amorphous InGaZnO4 of low density (5.24 g/cm³), Ga atom (bonded to 4 O; 3.73 Å from the defect) at interstitial H (charge +1; as a hydroxyl; nearest metals Zn at 2.5 Å, In at 2.7 Å, Ga at 3.2 Å, Ga at 3.4 Å and Zn at 3.5 Å) by r²SCAN (remark: such values missed their lab check; a learned potential made the glass) => C_Q(⁷¹Ga) -12.8 MHz, EFG tensor asymmetry 0.82
amorphous indium gallium oxide with an atomic In:Ga ratio of 3:1, Ga atom (bonded to 6 O; to 5 O without the defect; 3.97 Å from the defect) at an O vacancy holding one H (charge -1; as H on metal; the missing O was bonded to 3 In and 1 Ga; nearest metals In at 2.1 Å, Ga at 2.2 Å, In at 2.5 Å, In at 2.7 Å and In at 3.7 Å) by HSE06 on r2SCAN geometries (remark: such values missed their lab check; a learned potential made the glass; it may ionize in a larger cell; metals trap two of the electrons, and in HSE06 such forms are almost never as stable as charge +1) => C_Q(⁷¹Ga) 5.4 MHz
amorphous Ga2O3 (a-Ga2O3), Ga atom (bonded to 5 O; 3.95 Å from the defect) at an O vacancy holding one H (charge +1; as H on metal; the missing O was bonded to 3 Ga; nearest metals Ga at 1.8 Å, Ga at 1.9 Å, Ga at 2.4 Å, Ga at 3.3 Å and Ga at 3.6 Å) by r²SCAN (remark: such values missed their lab check; a learned potential made the glass; the sign means little, as η is near 1) => C_Q(⁷¹Ga) -10.5 MHz, EFG tensor asymmetry 0.90
a-InGaZnO (In:Ga:Zn = 2:1:1), Ga atom (bonded to 5 O at 1.83 to 2.23 Å), undefected host, quenched structure no. 3 by r²SCAN (remark: such values missed their lab check; a learned potential made the glass) => C_Q(⁷¹Ga) 13.9 MHz, EFG tensor asymmetry 0.62
a-InGaZnO (In:Ga:Zn = 1:3:2), Ga atom (bonded to 4 O at 1.81 to 1.93 Å), undefected host, quenched structure no. 4 by r²SCAN (remark: such values missed their lab check; a learned potential made the glass; the sign means little, as η is near 1) => C_Q(⁷¹Ga) 16.6 MHz, EFG tensor asymmetry 0.94
amorphous indium gallium oxide with an atomic In:Ga ratio of 1:2, Ga atom (bonded to 4 O; 2.40 Å from the defect) at an O vacancy (charge +2; the missing O was bonded to 2 In and 2 Ga; nearest metals In at 2.1 Å, Ga at 2.4 Å, Ga at 2.5 Å, In at 2.5 Å and Ga at 3.6 Å) by LAK on r2SCAN geometries (remark: such values missed their lab check; a learned potential made the glass) => C_Q(⁷¹Ga) 32.6 MHz